Computed values

Q: What does PET-MAD-S 1.6 (machine-learned potential) give for NbVLi₂O₆ (R3, #146) (remark: without LO-TO splitting)?
A: The highest zone-center phonon frequency is 889 cm⁻¹.

Task: estimate the PET-OMat-S (machine-learned potential) result for VWHfC₂ (R3m, #160) (remark: without LO-TO splitting).
Answer: highest zone-center phonon frequency 656 cm⁻¹

Task: estimate the SevenNet-0 (machine-learned potential) result for KVS2 (R3m) (remark: without LO-TO splitting).
Answer: highest zone-center phonon frequency 298 cm⁻¹

Task: estimate the PET-OMat-S (machine-learned potential) result for WO₂Te (P4/mmm, #123) (remark: without LO-TO splitting).
Answer: highest zone-center phonon frequency 683 cm⁻¹

Task: estimate the MACE-MPA-0 (machine-learned potential) result for Al₄Cu₂W₃ (C222, #21) (remark: without LO-TO splitting).
Answer: highest zone-center phonon frequency 353 cm⁻¹

Q: What does DFT-PBEsol give for InSc₂N₃ (P4/mmm, #123) (+1.5% [001] uniaxial strain) (remark: without LO-TO splitting)?
A: The highest zone-center phonon frequency is 599 cm⁻¹.

Task: estimate the Tersoff (force field) result for 4H-germanium (+2.25% isotropic strain within the (0001) plane) (remark: without LO-TO splitting).
Answer: highest zone-center phonon frequency 322 cm⁻¹
In experiments on unstrained Ge (diamond type, Fd-3m), the highest zone-centre phonon is 301 cm⁻¹ (Raman scattering).

Q: What does MACE-MPA-0 (machine-learned potential) give for Co₂Ru₂NbTa (Imm2, #44) (remark: without LO-TO splitting)?
A: The highest zone-center phonon frequency is 310 cm⁻¹.